DFT results

Calculations on HgMnO₆V₂ (I4₁/amd) with r2SCAN+U yield an E_form of -2.02 eV atom⁻¹.